First-principles data

DFT-HSE06 run on AlPd3 (space group I4/mmm) (remark: doubtful: it includes the strain energy of another functional's geometry) finished: heat of formation = -0.77 eV/atom
DFT-HSE06 run on Au3Cu3Ga2 (space group Pmmm) (remark: doubtful: it relaxed to a cell whose proportions differ from the given one's by over 8%) finished: computed band gap = 0.00 eV
DFT-HSE06 run on PPt5Zn (space group P4/mmm), under 10 GPa finished: computed band gap = 0.00 eV
BEEF-vdW run on CeCu2La3O8 (space group Amm2), under 6 GPa (remark: doubtful: the average over energy may be far from the value at the Fermi level itself, and can even change the other way) finished: density of electronic states g(E) within roughly 0.4 eV on either side of the Fermi level = 0.779 states/eV per atom
BEEF-vdW run on CdP4SeTl4 (space group R3m), +1.2% uniaxial strain parallel to [1-100] finished: strain-induced change in total energy = 0.656 meV per atom, uniaxial stress (tension positive) = 0.651 GPa
SCAN run on Bi2KTlZn2 (space group P-3m1) finished: density of electronic states g(E) within roughly 0.2 eV on either side of the Fermi level = 0.069 states/eV per atom
GLLB-SC run on Br4CsInK2 (space group I4/mmm), under 4 GPa finished: computed band gap = 3.45 eV
HISS run on CdCo6Cu2Si3 (space group Cmmm) (remark: doubtful: a missing or small moment may come from starting with too little spin, or none) finished: density of electronic states g(E) within roughly 0.4 eV on either side of the Fermi level = 0.253 states/eV per atom
rev-vdW-DF2 run on Co3InSn2 (space group P4mm) finished: volume = 16.9 Å³ per atom
PET-OMAD-S (machine-learned potential) run on Mg5PbSSe5 (space group R3) finished: frequency of the lowest Γ-point optical mode (negative values denote imaginary frequencies) = 37.94 1/cm
DFT-r2SCAN run on Cd4HgO5 (space group C2/m), (001) in-plane biaxial strain of +2.4% (remark: doubtful: the average over energy may be far from the value at the Fermi level itself, and can even change the other way) finished: density of electronic states g(E) within roughly 0.2 eV on either side of the Fermi level = 0.185 states/eV per atom
DFT-r2SCAN run on CrInPt6 (space group P4/mmm) finished: heat of formation = -0.38 eV/atom
mBEEF run on CaAg2 (space group Imma), +1% biaxial strain in the (001) plane finished: computed band gap = 0.00 eV
DFT-r2SCAN run on Ag6CaSb2 (space group P4/mmm) (remark: doubtful) finished: G_VRH = 18.13 GPa, Young's modulus (Voigt–Reuss–Hill average) = 49.85 GPa, elastic stiffness c11 = 89.64 GPa, elastic stiffness c33 = 109.3 GPa, νH = 0.375, speed of sound (longitudinal, polycrystalline) = 3.374 km s⁻¹
DD-r²SCANH run on AgH4Li3Se4 (space group P2) finished: computed band gap = 4.35 eV
DFT-PBEsol run on F6MgRb2Zn (space group Fm-3m) finished: B0 = 76 GPa
PBEsol+D3(BJ) run on Ag2CaO4Sr (space group C2/c) (remark: doubtful: it includes the strain energy of another functional's geometry) finished: heat of formation = -1.78 eV/atom
PET-OMat-S (machine-learned potential) run on Ca2Al3Ga5 (space group Amm2), +2% biaxial strain in the (010) plane finished: strain-induced change in total energy = 4.647 meV per atom, average of the two in-plane principal stresses (tension taken as positive) = 1.764 GPa
DFT-r2SCAN run on Ag8Cd (space group I4/mmm) finished: volume = 17.6 Å³ per atom
MACE-MPA-0 (machine-learned potential) run on SSb3Y4 (space group Pmm2), (100) in-plane biaxial strain of +0.5% finished: volume = 29.2 Å³ per atom
PET-OMat-S (machine-learned potential) run on C2Cr3Ga (space group P63/mmc) finished: heat of formation = -0.11 eV/atom
SevenNet-0+D3(BJ) (machine-learned potential) run on ZrS2I2 (space group P-1), +1.5% biaxial strain in the (001) plane finished: volume = 29.3 Å³ per atom
DFT-PBEsol run on Cd3NiTi8 (space group P4/mmm) finished: B0 = 110 GPa
vdW-DF3-opt1 run on HfSi5CGe5 (space group P3m1) (remark: doubtful: it includes the strain energy of another functional's geometry) finished: heat of formation = 0.29 eV/atom